Computed values

[PBEsol+DMFT] cubic SrMoO3 (space group Pm-3m), u: 2.9, j: 0.29, wavelength: 1064: intraband plasma frequency ωp calculated within DMFT = 4.48 eV, screened ħω_p (DMFT) = 2.02 eV, DMFT ε1 at 1064 nm = -10.8, imaginary relative permittivity ε″ at 1064 nm from dynamical mean-field theory = 2.7